Computed values

| crystal | symmetry | system | method | remark | result |
|---|---|---|---|---|---|
| a regular O atom near the interface of amorphous HfO2 on amorphous In2O3 | - | 1.0 Å into the amorphous HfO2 from interface 1, total charge +1, reaction: O-H → H on another O, sought towards the channel's middle | DFT-HSE06 | one path at one site in one model; the start is hardly a minimum; not checked against measurements | forward barrier 0.01 eV; reaction energy (final less initial state) -0.58 eV |
| low-density amorphous InGaZnO4 (5.53 g/cm³) | - | O atom (neighbours Ga at 1.82 Å (which has 4 O), Zn at 1.86 Å (4 O), Zn at 1.99 Å (3 O); 2.78 Å from the defect) at interstitial H (charge -1; as H on metal; nearest metals Zn at 1.7 Å, Zn at 1.7 Å, Ga at 3.3 Å, Zn at 3.5 Å and In at 3.7 Å) | HSE06 on r2SCAN geometries | such values missed their lab check; a learned potential made the glass; usually not the lowest form at this charge | quadrupole coupling C_Q of ¹⁷O 4.66 MHz; field-gradient asymmetry η 0.03 |
| an isolated pair of neutral K and Te atoms | - | lowest electronic state found, relative to the separate atoms | scalar-relativistic PBE0 | not checked against measurements | interaction energy (0.6 Å apart) 1016.2 eV; interaction energy (0.7 Å apart) 606.1 eV; interaction energy (0.8 Å apart) 384.4 eV; interaction energy (0.9 Å apart) 256.3 eV; interaction energy (1 Å apart) 175.5 eV; interaction energy (1.1 Å apart) 121.5 eV |
| Al | Fm-3m | Mn migration by the vacancy mechanism, path: the lowest for long-range travel, on Al's site, paired with a vacancy of Al | DFT-r2SCAN | a rival form or path lies close; the same calculation in PBEsol missed its lab check | lowest principal value of the saddle's elastic dipole less the ground state's orientation average (positive if it expands the crystal) -0.5 eV; middle principal value of the saddle's elastic dipole less the ground state's orientation average (positive if it expands the crystal) 2.5 eV; highest principal value of the saddle's elastic dipole less the ground state's orientation average (positive if it expands the crystal) 7.3 eV |
| bare Mo(110) | - | C atom (bonded to 3 H and C; C-C 1.50 Å) of intact adsorbed acetone, coverage 0.89 per nm² | PBEsol ΔSCF on r2SCAN+rVV10 geometries | - | core-level C 1s binding energy (from the Fermi level, calibrated to one measured line) 284.64 eV |
| Ta_3 cluster on 1L-WS2 | - | no chemical reaction with the support | DFT-PBEsol | the same calculation in r2SCAN+rVV10 missed its lab check; rests on an intact structure that is metastable against reacting with the surface | energy of the heaped or upright form less the flat-lying form 1.44 eV |
| first intermediate in the aqueous cleavage of the Si-C bond of SiF3-CH3 (a cluster model of a low-k organosilicate) by HF | - | 6 further explicit waters, etchant at 1 mol/L, associative path; at this point: adduct | B3LYP-D4/C-PCM | - | Si-C distance (bond to the leaving group) 1.857 Å |
| B4 ZnO | - | N_O-H_i, charge +1, spin 1/2, about Cs symmetry, nucleus: Zn with 3 O at 1.96 to 1.98 Å and 1 N at 1.98 Å, 1.98 Å from the atom with the most spin, mean of 2 alike | r2SCAN on HSE06 geometries | the isotropic part lacks core polarization | isotropic ⁶⁷Zn hyperfine coupling a -22.8 MHz; axial ⁶⁷Zn hyperfine coupling b (A∥ = a + 2b) -2.80 MHz |
| orthorhombic MgGa2 | Pbam | axis convention c < a < b | DFT-r2SCAN | - | lattice constant a 6.719 Å; lattice constant b 16.175 Å; lattice constant c 4.079 Å |
| dissociation of MoF6* into MoF5* and F* on the Si-terminated (112) surface of tetragonal MoSi2 precovered with 9.7 F atoms/nm² | - | slab cell with a surface area of 1.24 nm² | optB88-vdW//rev-vdW-DF2 | the same calculation in rev-vdW-DF2 missed its lab check on clean surfaces' barriers; the surface itself rearranges; the layer rearranges into a higher form than its reference, and a lower one may exist; an adsorbed state may be short-lived; the barrier may be too high, as the path starts above the reactants' lowest state; may include a further rebuilding of the surface | activation barrier from the adsorbed reactant 0.30 eV |
| AlN(10-10), with one NH2 on each top Al and one H on each top N, after replacing 6.5 NH2 per nm² by Cl | - | 0.93 nm² slab cell | r2SCAN+rVV10 | - | mean Bader charge before the modification (surface Al bonded to 1 Cl of the added atoms) 2.51 e; mean Bader charge after the modification (surface Al bonded to 1 Cl of the added atoms) 2.50 e; mean length of the intact back bonds to N before the modification (surface Al bonded to 1 Cl of the added atoms) 1.898 Å; mean length of the intact back bonds to N after the modification (surface Al bonded to 1 Cl of the added atoms) 1.891 Å |
| amorphous phase of In-Ga-Zn-O with 5:1:3 cation stoichiometry | - | O atom (bonded to 4 In; to 3 In without the defect; 3.79 Å from the defect) at an O vacancy holding one H (charge -1; as H on metal; the missing O was bonded to 3 In and 1 Zn; nearest metals In at 1.7 Å, Zn at 2.1 Å, In at 2.5 Å, In at 2.6 Å and In at 3.4 Å) | LAK on r2SCAN geometries | such values missed their lab check; a learned potential made the glass; it may ionize in a larger cell; metals trap two of the electrons, and in HSE06 such forms are almost never as stable as charge +1 | quadrupole coupling C_Q of ¹⁷O 2.13 MHz |
| the gas-phase silylation RhH(CO)4 + SiH4 → Rh(SiH3)(CO)4 + H2 | - | - | CCSD(T)//ωB97X-D3(BJ) | not checked against measurements | reaction enthalpy at 298 K -31.3 kJ/mol |
| Gd-doped, O-deficient tetragonal Hf0.5Zr0.5O2 (P42/nmc) with Gd on 6.25% of cation sites and compensating vacancies on 1.56% of O sites | - | polar-phase (111) in-plane lattice, ε∥ = -1%, this phase in its lowest-energy epitaxial orientation, single quasirandom Hf15Zr15Gd2O63 supercell | DFT-r2SCAN | not checked against measurements | shortest edge of the pseudocubic cell 5.106 Å; middle edge of the pseudocubic cell 5.125 Å; longest edge of the pseudocubic cell 5.183 Å |
| gas-phase dissociation SiMe3(nBu)⁺ → SiMe2(nBu) + CH3⁺ | - | - | ωB97M-V//ωB97X-D3(BJ) | not checked against measurements | dissociation energy at 0 K 5.05 eV |
| hexagonal TaN | P-6m2 | WC structure, (10-10) biaxial tension, equal in-plane strains, zero out-of-plane normal stress | DFT-r2SCAN | not checked against measurements | ideal biaxial strength (first peak of the true stress) 58.2 GPa; engineering biaxial strain at the peak stress 16 %; ratio of the ideal strength to the biaxial modulus 0.071 |
| hydroxylated (0001) surface of α-Al2O3 with a bridging OH density of 15.3 nm⁻² | - | adsorbed product of the step O-H* + Hf(MeCp)2Me(OMe) → O-Hf(MeCp)2(OMe)* + CH4, adsorbed at an areal density of 0.73/nm² | r2SCAN on r2SCAN+rVV10 geometries | the product may have lower forms | shift of the vacuum level by the adsorbate (relative to the adsorbate-free surface) 0.97 eV |
| amorphous phase of In-Ga-Zn-O with 2:1:2 cation stoichiometry | - | O atom (bonded to 3 In at 2.12 to 2.18 Å), sample 1, generated by quenching, no defect introduced | r2SCAN with semicore states | such values missed their lab check; a learned potential made the glass | quadrupole coupling C_Q of ¹⁷O 5.07 MHz |
| aqueous [Ag(C3H4N2)(H2O)3]⁺ | - | roughly tetrahedral, singlet, ligand bound by 1 ring N, protonated at ring N; ligand, in any protonation state: pyrazole | B3LYP-D4/C-PCM with no outer waters | - | highest harmonic wavenumber 3843 cm-1 |
| amorphous phase of In-Ga-Zn-O with 2:2:1 cation stoichiometry | - | O atom (bonded to 3 Ga; 2.38 Å from the defect) at interstitial H (charge -1; as H on metal; nearest metals Ga at 1.7 Å, Zn at 1.8 Å, Zn at 2.7 Å, Ga at 3.0 Å and Ga at 3.1 Å) | LAK on r2SCAN geometries | such values missed their lab check; a learned potential made the glass; usually not the lowest form at this charge | quadrupole coupling C_Q of ¹⁷O 4.29 MHz |
| barium–mercury neutral-atom pair in isolation | - | energies in the center-of-mass system, collision at zero impact parameter, lowest state found | scalar-relativistic MP2 | not checked against measurements | distance of closest approach (at 3000 eV) 0.578 Å |
| clean Si(100)-p(2×2) with buckled dimers | - | one impact of a neutral 50 eV Ar atom, incident at 30° from the normal, on a line that passes 0.40 Å from Si 0.7 Å below the top and 1.33 Å from Si 1.4 Å below the top, slab at 0 K, at the moment of the greatest force on the projectile | HSE06 on r2SCAN geometries | not checked against measurements; one trajectory, not a mean | potential energy (relative to the slab at rest and the projectile far away) 20.65 eV |
| adlayer of hfac on Ir(211) | - | 1.82 nm² cell, hfac: hexafluoroacetylacetonate | rev-vdW-DF2 | not checked against measurements | mean formation energy per adsorbate (0.5 per nm², against H2O(g), CH4(g), HF(g) and H2(g)) 7.69 eV; mean formation energy per adsorbate (1.1 per nm², against H2O(g), CH4(g), HF(g) and H2(g)) 7.65 eV; mean formation energy per adsorbate (1.6 per nm², against H2O(g), CH4(g), HF(g) and H2(g)) 7.81 eV; mean formation energy per adsorbate (2.2 per nm², against H2O(g), CH4(g), HF(g) and H2(g)) 7.97 eV; mean formation energy per adsorbate (2.7 per nm², against H2O(g), CH4(g), HF(g) and H2(g)) 8.36 eV |
| La-doped rutile TiO2 with 2 La replacing Ti and 1 O vacancy per 8 formula units | - | lowest in energy of the arrangements tried, cell shape and volume relaxed, space group P1 | DFT-PBEsol | not checked against measurements; the rutile cell is probably only metastable; the rutile cell is partly reconstructed | lowest zone-center optical phonon (23-atom cell, no LO-TO splitting) 86 cm-1; highest zone-center optical phonon (23-atom cell, no LO-TO splitting) 837 cm-1 |